Computed values

Formula  System  Functional  Remark  Initial-state Zn 1s binding-energy shift (relative to its element's mean in the defect-free film) [eV]  Initial-state Zn 1s binding-energy shift (relative to the same atom without the defect) [eV]
amorphous In-Ga-Zn-O (In:Ga:Zn = 3:2:1)  Zn atom (bonded to 5 O; 3.33 Å from the defect) at interstitial H (charge +1; as a hydroxyl; nearest metals Ga at 2.2 Å, Ga at 2.4 Å, Zn at 2.5 Å, In at 3.0 Å and In at 3.0 Å)  r²SCAN  not checked against measurements; a learned potential made the glass; without the cell's charged background, about 0.2 eV higher per unit of positive charge; with the core hole its sign may differ  0.17  0.01
amorphous In-Ga-Zn-O (In:Ga:Zn = 1:3:6)  Zn atom (bonded to 4 O; 3.38 Å from the defect) at interstitial H (charge -1; as H on metal; nearest metals Zn at 1.6 Å, Zn at 1.8 Å, Ga at 2.5 Å, Zn at 3.1 Å and Zn at 3.3 Å)  r²SCAN  not checked against measurements; a learned potential made the glass; usually not the lowest form at this charge; without the cell's charged background, about 0.2 eV higher per unit of positive charge; with the core hole its sign may differ  -0.12  -0.41
amorphous Ga-Zn mixed oxide with a molar Ga-to-Zn ratio of 1:5  Zn atom (bonded to 4 O; 3.75 Å from the defect) at interstitial H (charge -1; as a hydroxyl; nearest metals Zn at 2.3 Å, Zn at 2.3 Å, Ga at 2.4 Å, Zn at 2.4 Å and Zn at 2.6 Å)  r²SCAN  not checked against measurements; a learned potential made the glass; it may ionize in a larger cell; metals trap two of the electrons, and in HSE06 such forms are almost never as stable as charge +1; without the cell's charged background, about 0.2 eV higher per unit of positive charge; with the core hole its sign may differ  0.59  -0.01
amorphous In-Ga-Zn oxide (In:Ga:Zn = 2:3:1)  Zn atom (bonded to 4 O; 3.71 Å from the defect) at an O vacancy (charge +2; the missing O was bonded to 2 Ga and 1 Zn; nearest metals Ga at 1.7 Å, Ga at 2.3 Å, Zn at 2.5 Å, Ga at 3.4 Å and Zn at 3.7 Å)  r²SCAN  not checked against measurements; a learned potential made the glass; includes a lasting rearrangement of the glass; without the cell's charged background, about 0.2 eV higher per unit of positive charge; with the core hole its sign may differ  -0.01  0.01
amorphous Ga-Zn oxide (Ga:Zn = 1:1)  Zn atom (bonded to 4 O; 2.50 Å from the defect) at interstitial H (charge -1; as a hydroxyl; nearest metals Zn at 2.4 Å, Zn at 2.5 Å, Ga at 2.6 Å, Ga at 2.8 Å and Zn at 3.0 Å)  r²SCAN  not checked against measurements; a learned potential made the glass; metals trap two of the electrons; includes a lasting rearrangement of the glass; without the cell's charged background, about 0.2 eV higher per unit of positive charge; with the core hole its sign may differ  -0.03  -0.21
amorphous In-Ga-Zn-O (In:Ga:Zn = 1:1:2)  Zn atom (bonded to 5 O; 3.57 Å from the defect) at interstitial H (charge -1; as H on metal; nearest metals Zn at 1.8 Å, Zn at 1.8 Å, Zn at 2.5 Å, Zn at 2.7 Å and In at 3.0 Å)  r²SCAN  not checked against measurements; a learned potential made the glass; usually not the lowest form at this charge; without the cell's charged background, about 0.2 eV higher per unit of positive charge; with the core hole its sign may differ  -0.10  -0.10
amorphous Ga-Zn oxide (Ga:Zn = 1:2)  Zn atom (bonded to 4 O; 3.33 Å from the defect) at an O vacancy with one H 3.9 Å away (charge -1; as H on metal; the missing O was bonded to 1 Ga and 3 Zn; the metals nearest to the vacant site are Zn at 1.5 Å, Zn at 1.6 Å, Zn at 1.8 Å, Zn at 2.0 Å and Zn at 3.3 Å)  r²SCAN  not checked against measurements; a learned potential made the glass; metals trap two of the electrons, and in HSE06 such forms are almost never as stable as charge +1; without the cell's charged background, about 0.2 eV higher per unit of positive charge; with the core hole its sign may differ  -0.32  -0.13
amorphous In-Zn mixed oxide with a molar In-to-Zn ratio of 1:5  Zn atom (bonded to 4 O; 2.54 Å from the defect) at an O vacancy holding two H (charge +2; as one H on metal and a hydroxyl; the missing O was bonded to 4 Zn; nearest metals Zn at 1.7 Å, Zn at 2.0 Å, Zn at 2.2 Å, Zn at 2.6 Å and In at 3.1 Å)  r²SCAN  not checked against measurements; a learned potential made the glass; includes a lasting rearrangement of the glass; without the cell's charged background, about 0.2 eV higher per unit of positive charge; with the core hole its sign may differ  0.01  0.10
amorphous In-Zn mixed oxide with a molar In-to-Zn ratio of 1:2  Zn atom (bonded to 4 O; to 5 O without the defect; 2.94 Å from the defect) at an O vacancy (charge +2; the missing O was bonded to 2 In and 2 Zn; nearest metals In at 2.4 Å, Zn at 2.5 Å, Zn at 2.7 Å, In at 2.8 Å and Zn at 2.9 Å)  r²SCAN  not checked against measurements; a learned potential made the glass; includes a lasting rearrangement of the glass; without the cell's charged background, about 0.2 eV higher per unit of positive charge; with the core hole its sign may differ  -0.31  0.00
amorphous In-Zn mixed oxide with a molar In-to-Zn ratio of 1:3  Zn atom (bonded to 4 O; 2.32 Å from the defect) at interstitial H (charge +1; as a hydroxyl; nearest metals Zn at 2.3 Å, Zn at 2.4 Å, In at 2.6 Å, In at 2.8 Å and In at 2.9 Å)  r²SCAN  not checked against measurements; a learned potential made the glass; without the cell's charged background, about 0.2 eV higher per unit of positive charge; with the core hole its sign may differ  -0.18  0.29
amorphous In-Zn mixed oxide with a molar In-to-Zn ratio of 1:1  Zn atom (bonded to 4 O; 3.54 Å from the defect) (the higher in shift of 2 such) at an O vacancy (charge +2; the missing O was bonded to 1 In and 2 Zn; nearest metals Zn at 2.0 Å, In at 2.1 Å, Zn at 2.4 Å, Zn at 3.4 Å and Zn at 3.4 Å)  r²SCAN  not checked against measurements; a learned potential made the glass; includes a lasting rearrangement of the glass; without the cell's charged background, about 0.2 eV higher per unit of positive charge; with the core hole its sign may differ  -0.01  -0.04
amorphous In-Ga-Zn-O (In:Ga:Zn = 2:1:3)  Zn atom (bonded to 4 O; 3.37 Å from the defect) at interstitial H (charge -1; as a hydroxyl; nearest metals Zn at 2.5 Å, Zn at 2.6 Å, In at 2.8 Å, Ga at 3.0 Å and In at 3.2 Å)  r²SCAN  not checked against measurements; a learned potential made the glass; it may ionize in a larger cell; metals trap two of the electrons, and in HSE06 such forms are almost never as stable as charge +1; includes a lasting rearrangement of the glass; without the cell's charged background, about 0.2 eV higher per unit of positive charge; with the core hole its sign may differ  -0.40  -0.47
amorphous In-Ga-Zn-O (In:Ga:Zn = 1:1:4)  Zn atom (bonded to 5 O; 3.45 Å from the defect) at interstitial H (charge -1; as H on metal; nearest metals Zn at 1.7 Å, In at 2.0 Å, Zn at 2.8 Å, In at 3.3 Å and Zn at 3.4 Å)  r²SCAN  not checked against measurements; a learned potential made the glass; usually not the lowest form at this charge; without the cell's charged background, about 0.2 eV higher per unit of positive charge; with the core hole its sign may differ  0.16  0.00
amorphous Ga-Zn oxide (Ga:Zn = 2:1)  Zn atom (bonded to 4 O; 2.32 Å from the defect) at interstitial H (charge +1; as a hydroxyl; nearest metals Zn at 2.3 Å, Ga at 2.4 Å, Ga at 2.9 Å, Zn at 3.0 Å and Ga at 3.1 Å)  r²SCAN  not checked against measurements; a learned potential made the glass; includes a lasting rearrangement of the glass; without the cell's charged background, about 0.2 eV higher per unit of positive charge; with the core hole its sign may differ  -0.10  -0.14
amorphous In-Ga-Zn-O (In:Ga:Zn = 5:1:3)  Zn atom (neighbours O at 1.99, 2.03, 2.04 and 2.21 Å; H at 1.66 Å; nearest metal In at 2.99 Å; 1.66 Å from the defect) at an O vacancy holding one H (charge -1; as H on metal; the missing O was bonded to 3 In and 1 Zn; nearest metals In at 1.6 Å, In at 2.0 Å, Zn at 2.1 Å, In at 2.7 Å and In at 3.4 Å)  r²SCAN  not checked against measurements; a learned potential made the glass; it may ionize in a larger cell; metals trap two of the electrons, and in HSE06 such forms are almost never as stable as charge +1; without the cell's charged background, about 0.2 eV higher per unit of positive charge; with the core hole its sign may differ  0.02  0.13
amorphous In-Ga-Zn oxide (In:Ga:Zn = 3:1:1)  Zn atom (bonded to 4 O; 3.85 Å from the defect) at an O vacancy holding two H (charge 0; as two H on metals; the missing O was bonded to 1 In and 2 Ga; nearest metals Ga at 2.0 Å, Ga at 2.2 Å, In at 2.7 Å, In at 3.4 Å and In at 3.6 Å)  r²SCAN  not checked against measurements; a learned potential made the glass; with the core hole its sign may differ  -0.21  0.14
amorphous In-Ga-Zn oxide (In:Ga:Zn = 4:1:1)  Zn atom (bonded to 4 O; 3.86 Å from the defect) at interstitial H (charge -1; as H on metal; nearest metals Ga at 1.6 Å, Zn at 1.8 Å, In at 2.5 Å, Zn at 2.7 Å and Ga at 3.1 Å)  r²SCAN  not checked against measurements; a learned potential made the glass; usually not the lowest form at this charge; includes a lasting rearrangement of the glass; without the cell's charged background, about 0.2 eV higher per unit of positive charge; with the core hole its sign may differ  0.04  0.05
amorphous In-Zn mixed oxide with a molar In-to-Zn ratio of 5:1  Zn atom (bonded to 4 O; 2.65 Å from the defect) at an O vacancy (charge 0; the missing O was bonded to 2 In and 2 Zn; nearest metals In at 1.6 Å, Zn at 1.9 Å, In at 2.2 Å, Zn at 2.7 Å and In at 3.8 Å)  r²SCAN  not checked against measurements; a learned potential made the glass; it may ionize in a larger cell; with the core hole its sign may differ  0.43  0.56
InGaZnO$_4$ with an amorphous structure  Zn atom (bonded to 4 O; 3.57 Å from the defect) at an O vacancy with one H 2.6 Å away (charge -1; as H on metal; the missing O was bonded to 1 In, 1 Ga and 1 Zn; the metals nearest to the vacant site are In at 1.5 Å, Ga at 1.6 Å, Ga at 2.6 Å, Ga at 3.5 Å and Ga at 3.6 Å)  r²SCAN  not checked against measurements; a learned potential made the glass; the structure isn't a minimum in HSE06; metals trap two of the electrons, and in HSE06 such forms are almost never as stable as charge +1; without the cell's charged background, about 0.2 eV higher per unit of positive charge; with the core hole its sign may differ  -0.12  -0.12
amorphous In-Ga-Zn-O (In:Ga:Zn = 5:1:6)  Zn atom (bonded to 4 O and 1 H; to 5 O without the defect; 1.95 Å from the defect) at an O vacancy with one H 3.3 Å away (charge -1; as H on metal; the missing O was bonded to 2 In and 2 Zn; the metals nearest to the vacant site are In at 1.6 Å, Zn at 1.8 Å, Zn at 2.0 Å, Zn at 2.3 Å and Zn at 3.6 Å)  r²SCAN  not checked against measurements; a learned potential made the glass; it may ionize in a larger cell; metals trap two of the electrons, and in HSE06 such forms are almost never as stable as charge +1; without the cell's charged background, about 0.2 eV higher per unit of positive charge; with the core hole its sign may differ  0.03  0.41
amorphous In-Zn oxide (In:Zn = 2:1)  Zn atom (bonded to 5 O; 2.81 Å from the defect) at interstitial H (charge -1; as a hydroxyl; nearest metals Zn at 2.4 Å, In at 2.5 Å, Zn at 2.8 Å, Zn at 2.8 Å and Zn at 2.9 Å)  r²SCAN  not checked against measurements; a learned potential made the glass; it may ionize in a larger cell; metals trap two of the electrons, and in HSE06 such forms are almost never as stable as charge +1; includes a lasting rearrangement of the glass; without the cell's charged background, about 0.2 eV higher per unit of positive charge; with the core hole its sign may differ  -0.02  -0.03
amorphous In-Ga-Zn oxide (In:Ga:Zn = 2:1:2)  Zn atom (bonded to 4 O; 3.54 Å from the defect) at an O vacancy holding one H (charge -1; as H on metal; the missing O was bonded to 1 In, 1 Ga and 1 Zn; nearest metals Ga at 1.8 Å, Zn at 1.9 Å, Zn at 2.5 Å, In at 2.7 Å and Ga at 3.6 Å)  r²SCAN  not checked against measurements; a learned potential made the glass; it may ionize in a larger cell; metals trap two of the electrons, and in HSE06 such forms are almost never as stable as charge +1; without the cell's charged background, about 0.2 eV higher per unit of positive charge; with the core hole its sign may differ  -0.10  0.01
amorphous In-Ga-Zn-O (In:Ga:Zn = 1:3:2)  Zn atom (bonded to 5 O; 2.50 Å from the defect) at an O vacancy holding two H (charge +2; as one H on metal and a hydroxyl; the missing O was bonded to 2 Ga and 2 Zn; nearest metals Zn at 1.5 Å, Ga at 1.9 Å, Zn at 2.2 Å, Ga at 2.3 Å and Ga at 3.3 Å)  r²SCAN  not checked against measurements; a learned potential made the glass; without the cell's charged background, about 0.2 eV higher per unit of positive charge; with the core hole its sign may differ  0.04  0.01
amorphous In-Ga-Zn-O (In:Ga:Zn = 10:1:1)  Zn atom (bonded to 5 O; 3.71 Å from the defect) at an O vacancy (charge +2; the missing O was bonded to 3 In and 1 Ga; nearest metals Ga at 2.0 Å, In at 2.3 Å, In at 2.4 Å, In at 2.9 Å and In at 3.5 Å)  r²SCAN  not checked against measurements; a learned potential made the glass; includes a lasting rearrangement of the glass; without the cell's charged background, about 0.2 eV higher per unit of positive charge; with the core hole its sign may differ  0.43  0.30